Within r²SCAN, Sc$_4$S$_3$O$_4$ (Amm2) is found to have a lowest zone-centre optic mode frequency (negative when imaginary) of 80.78 cm^-1, a mean clamped-ion dielectric constant of 7.016 and an orientationally averaged refractive index in the long-wavelength limit of 2.649.
Zr$_2$MgGe (P4/mmm) was studied in SG4, where its lowest zone-centre optic mode frequency (negative when imaginary) equals 139.4 cm^-1.
Within GGA-PBEsol, Cu2GaAlOSe3 (P1) (on the lattice of Cu2InAlOSe3) is found to have a lowest zone-centre optic mode frequency (negative when imaginary) of 46.90 cm^-1.
Pd$_3$NiRu$_4$Si$_4$ (I$\bar{4}$2m) was studied in r²SCAN (remark: doubtful), where its lowest zone-centre optic mode frequency (negative when imaginary) equals 74.53 cm^-1.
Within GGA-PBEsol, In$_3$Co$_2$Ti$_3$ (P$\bar{6}$2m) is found to have a lowest zone-centre optic mode frequency (negative when imaginary) of 89.07 cm^-1.
Within PET-OMat-S (machine-learned potential), MgCoRuTa (F$\bar{4}$3m) is found to have a lowest zone-centre optic mode frequency (negative when imaginary) of 168.2 cm^-1.
Sn$_2$ZnCuBa$_2$ (P$\bar{6}$m2) was studied in PET-OMAD-S (machine-learned potential), where its lowest zone-centre optic mode frequency (negative when imaginary) equals 51.71 cm^-1.
GePTe$_3$ (R$\bar{3}$) was studied in rVV10, where its lowest zone-centre optic mode frequency (negative when imaginary) equals 36.20 cm^-1.
Zn$_2$PdMg (P4/mmm) was studied in HSE06, where its lowest zone-centre optic mode frequency (negative when imaginary) equals 108.9 cm^-1.
V6Pd2CuAu (Amm2) (-2% uniaxial strain along [001]) was studied in SevenNet-0 (machine-learned potential), where its lowest zone-centre optic mode frequency (negative when imaginary) equals 33.36 cm^-1.
Pt$_3$Se$_4$Te$_2$ (P3m1) (-0.8% uniaxial strain along [11-20]) was studied in r²SCAN+D3(BJ), where its lowest zone-centre optic mode frequency (negative when imaginary) equals 29.78 cm^-1.
Within r²SCAN, AgLuSSe (R$\bar{3}$m) (-1.5% biaxial strain in the (11-20) plane) is found to have a lowest zone-centre optic mode frequency (negative when imaginary) of 46.91 cm^-1, a mean clamped-ion dielectric constant of 7.603 and an orientationally averaged refractive index in the long-wavelength limit of 2.757.